Computed values

transition state in the aqueous oxidation of the Ge-Ge bond of GeH(GeH3)(SiH3)-GeH3 (a cluster model of SiGe) by H2O2, 3 further explicit waters, etchant at 1 mol/L, one-step oxidation; at this point: 2 Ge-O bonds form, Ge-Ge breaks and O-O breaks / ωB97M-V/SMD//B3LYP-D4 / WBI of the Ge–Ge bond to the leaving group: 0.78 / IAO charge on the central Ge atom: 0.05 e / intrinsic atomic orbital (IAO) charge of the departing germanium: 0.37 e / WBI(Ge–O, forming): 0.20
intermediate in the aqueous cleavage of the Ge-Ge bond of Ge(GeH3)3-GeH3 (a cluster model of germanium) by F⁻ with NH4⁺, 3 further explicit waters, etchant at 1 mol/L, its parts already together, direct path with no adduct; at this point: with the bond broken and a new group on the center / ωB97M-V/SMD//B3LYP-D4 / WBI of the Ge–Ge bond to the leaving group: 0.09 / IAO charge on the central Ge atom: 0.40 e / intrinsic atomic orbital (IAO) charge of the departing germanium: -0.31 e / WBI of the newly formed Ge–F bond: 0.45
second transition state in the aqueous cleavage of the Ge-Ge bond of Ge(SiH3)2(OH)-GeH3 (a cluster model of SiGe) by OH⁻, 3 further explicit waters, etchant at 1 mol/L, associative path; at this point: Ge-Ge breaks / ωB97M-V/SMD//B3LYP-D4 / WBI of the Ge–Ge bond to the leaving group: 0.08 / IAO charge on the central Ge atom: 0.82 e / intrinsic atomic orbital (IAO) charge of the departing germanium: -0.40 e
second transition state in the aqueous oxidation of the Ge-Ge bond of Ge(GeH3)2(OH)-GeH3 (a cluster model of germanium) by H2O2 with NH3, 3 further explicit waters, etchant at 1 mol/L, its parts already together, multistep oxidation; at this point: Ge-O forms, Ge-Ge breaks, O-O breaks and H transfer / ωB97M-V/SMD//B3LYP-D4 / WBI of the Ge–Ge bond to the leaving group: 0.65 / IAO charge on the central Ge atom: 0.66 e / intrinsic atomic orbital (IAO) charge of the departing germanium: 0.15 e